{"formula": "NaCuThTe3", "sg": "#63", "xc": "r2SCAN+rVV10", "zz component of the Na electric-field-gradient tensor in its principal axis system [×10²¹ V/m²]": -0.27, "EFG asymmetry (Na)": 0.16, "Na quadrupolar coupling magnitude [MHz]": 0.674, "highest zero-field quadrupole resonance frequency of the Na nuclei [MHz]": 0.338, "zz component of the Cu electric-field-gradient tensor in its principal axis system [×10²¹ V/m²]": -0.21, "EFG asymmetry (Cu)": 0.47}
{"formula": "CeNi5Si2", "sg": "#71", "xc": "r2SCAN", "zz component of the Si electric-field-gradient tensor in its principal axis system [×10²¹ V/m²]": 1.87, "EFG asymmetry (Si)": 0.42}
{"formula": "NaOH·4H2O", "sg": "#19", "xc": "r2SCAN+rVV10", "zz component of the Na electric-field-gradient tensor in its principal axis system [×10²¹ V/m²]": 0.44, "EFG asymmetry (Na)": 0.78, "Na quadrupolar coupling magnitude [MHz]": 1.11, "highest zero-field quadrupole resonance frequency of the Na nuclei [MHz]": 0.609}
{"formula": "Cs2CaCl3F", "sg": "#71", "xc": "r2SCAN+rVV10", "zz component of the Cs electric-field-gradient tensor in its principal axis system [×10²¹ V/m²]": 3.14, "EFG asymmetry (Cs)": 0.49, "Cs quadrupolar coupling magnitude [MHz]": 0.260, "highest zero-field quadrupole resonance frequency of the Cs nuclei [MHz]": 0.054, "zz component of the Ca electric-field-gradient tensor in its principal axis system [×10²¹ V/m²]": -4.78, "EFG asymmetry (Ca)": 0.08}
{"formula": "KCdPdCl6", "sg": "#5", "xc": "r2SCAN+rVV10", "zz component of the K electric-field-gradient tensor in its principal axis system [×10²¹ V/m²]": -1.00, "EFG asymmetry (K)": 0.29, "K quadrupolar coupling magnitude [MHz]": 1.46, "highest zero-field quadrupole resonance frequency of the K nuclei [MHz]": 0.738, "zz component of the Cd electric-field-gradient tensor in its principal axis system [×10²¹ V/m²]": 4.40, "EFG asymmetry (Cd)": 0.71}
{"formula": "Cd3PCl3", "sg": "#164", "xc": "r2SCAN+rVV10", "zz component of the P electric-field-gradient tensor in its principal axis system [×10²¹ V/m²]": 2.27, "EFG asymmetry (P)": 0.00, "zz component of the Cl electric-field-gradient tensor in its principal axis system [×10²¹ V/m²]": 7.36, "EFG asymmetry (Cl)": 0.98, "Cl quadrupolar coupling magnitude [MHz]": 14.5, "highest zero-field quadrupole resonance frequency of the Cl nuclei [MHz]": 8.34}
{"formula": "CrPSe", "sg": "P213", "xc": "r2SCAN", "zz component of the Se electric-field-gradient tensor in its principal axis system [×10²¹ V/m²]": 26.9, "EFG asymmetry (Se)": 0.00}
{"formula": "Sc3Mg3Pd2Pt", "sg": "P-62m", "xc": "r2SCAN", "zz component of the Sc electric-field-gradient tensor in its principal axis system [×10²¹ V/m²]": 0.58, "EFG asymmetry (Sc)": 0.93, "Sc quadrupolar coupling magnitude [MHz]": 3.10, "highest zero-field quadrupole resonance frequency of the Sc nuclei [MHz]": 0.603, "zz component of the Mg electric-field-gradient tensor in its principal axis system [×10²¹ V/m²]": 0.73, "EFG asymmetry (Mg)": 0.22}
{"formula": "BiCuRuO5", "sg": "#15", "xc": "r2SCAN+U", "zz component of the Bi electric-field-gradient tensor in its principal axis system [×10²¹ V/m²]": -44.3, "EFG asymmetry (Bi)": 0.74, "Bi quadrupolar coupling magnitude [MHz]": 452, "highest zero-field quadrupole resonance frequency of the Bi nuclei [MHz]": 71.8, "zz component of the Cu electric-field-gradient tensor in its principal axis system [×10²¹ V/m²]": 5.58, "EFG asymmetry (Cu)": 0.57}
{"formula": "La2Pd3PtAl4", "sg": "P-4m2", "xc": "r2SCAN", "zz component of the La electric-field-gradient tensor in its principal axis system [×10²¹ V/m²]": 4.13, "EFG asymmetry (La)": 0.67, "La quadrupolar coupling magnitude [MHz]": 20.6, "highest zero-field quadrupole resonance frequency of the La nuclei [MHz]": 4.20}
{"formula": "MnRh5S", "sg": "#123", "xc": "r2SCAN", "zz component of the Mn electric-field-gradient tensor in its principal axis system [×10²¹ V/m²]": -0.72, "EFG asymmetry (Mn)": 0.00, "Mn quadrupolar coupling magnitude [MHz]": 5.75, "highest zero-field quadrupole resonance frequency of the Mn nuclei [MHz]": 1.72, "zz component of the S electric-field-gradient tensor in its principal axis system [×10²¹ V/m²]": 2.43, "EFG asymmetry (S)": 0.00}
{"formula": "Ag12Zn2Ga5", "sg": "#12", "xc": "r2SCAN", "zz component of the Zn electric-field-gradient tensor in its principal axis system [×10²¹ V/m²]": -2.80, "EFG asymmetry (Zn)": 0.37, "Zn quadrupolar coupling magnitude [MHz]": 8.27, "highest zero-field quadrupole resonance frequency of the Zn nuclei [MHz]": 2.42}
{"formula": "Zr6C4P", "sg": "#63", "xc": "r2SCAN", "zz component of the P electric-field-gradient tensor in its principal axis system [×10²¹ V/m²]": -3.13, "EFG asymmetry (P)": 0.74}
{"formula": "Rh2AgZn9", "sg": "#123", "xc": "r2SCAN", "zz component of the Ag electric-field-gradient tensor in its principal axis system [×10²¹ V/m²]": 1.85, "EFG asymmetry (Ag)": 0.00}
{"formula": "MnC6O6N2H6S2F6", "sg": "#2", "xc": "r2SCAN+U+rVV10", "zz component of the Mn electric-field-gradient tensor in its principal axis system [×10²¹ V/m²]": -2.16, "EFG asymmetry (Mn)": 0.15, "Mn quadrupolar coupling magnitude [MHz]": 17.3, "highest zero-field quadrupole resonance frequency of the Mn nuclei [MHz]": 5.16, "zz component of the N electric-field-gradient tensor in its principal axis system [×10²¹ V/m²]": -5.72, "EFG asymmetry (N)": 0.01}
{"formula": "CaScCu2Ga2", "sg": "#164", "xc": "r2SCAN", "zz component of the Ga electric-field-gradient tensor in its principal axis system [×10²¹ V/m²]": 11.5, "EFG asymmetry (Ga)": 0.00, "Ga quadrupolar coupling magnitude [MHz]": 47.4, "highest zero-field quadrupole resonance frequency of the Ga nuclei [MHz]": 23.7}